{"compound": "α-cristobalite SiO2(101) with 4.9 single silanols per nm²", "system": "band of the bend of OH bonded to Hf and Si (one mode per cell) at the reacting site before the step O-HfBr3* + H2O → O-HfBr2(OH)* + HBr (earlier: HfBr4 binds at O-H and loses Br as HBr), 1.6 nm² cell", "method": "rev-vdW-DF2", "remark": "not checked against measurements", "IR intensity per cell from the dynamic dipole normal to the surface [km/mol]": 110}